HSE predicts that PdPtAuZn intermetallic (space group P4/mmm, no. 123) (2 + 2 superlattice) has a calculated band gap Eg of 0.00 eV.

PET-MAD-S 1.6 (machine-learned potential) predicts that Cd₄MgHgSe₄Te₂ (space group Pmn2₁, no. 31) (2 + 2 superlattice) has an atomic volume of 30.6 Å3/atom.